Simulation summary

When Li on Nb's site in Nb4N3 [I4/mmm] (the lowest of the inequivalent sites, rich limits set by the pure elements or spontaneous vacancies, ignoring other compounds) is calculated with RPBE on r²SCAN geometries (remark: not checked against measurements), the solution energy (Nb-rich, Li from bulk Li) is -0.08 eV and the solution energy (N-rich, Li from bulk Li) is -1.45 eV.
We ran DFT-PBEsol on an ordered substitutional alloy with Se occupying 1/8 of the As sites in GaAs [No. 216] (neutral Ga8As7Se cell of symmetry F-43m) and found that its mean lattice constant a (of the host's cell) is 5.704 Å.
When InGaZnO4 (R3m) with Nb on 4% of the Ga sites (4.9×10²⁰ cm⁻³) (crystal with Ga and Zn in separate layers, periodic array of neutral dopants, at the undoped r2SCAN lattice, site symmetry m, no spin-orbit coupling) is calculated with LAK on r²SCAN geometries (remark: not checked against measurements), the dopant scattering potential for electrons (rms matrix element times cell volume, between states 0.50 Å⁻¹ apart and 0.80 eV from the band edge) is 4 eV Å³.
We ran BEEF-vdW on rev-vdW-DF2 geometries on an ordered monolayer of the aminosilane C15H35NOSi (O-H* + R-SiMe2(NMe2) → O-SiMe2R* + HNMe2, R = 11-hydroxyundecyl) on hydroxylated α-Al2O3(0001), with 15.3 bridging OH per nm² (3.41 molecules per nm², 2 per cell) (remark: this kind of calculation missed its lab check; such changes were mostly too negative) and found that its change in work function on coating (the step in the vacuum level, with no band bending) is 0.13 eV.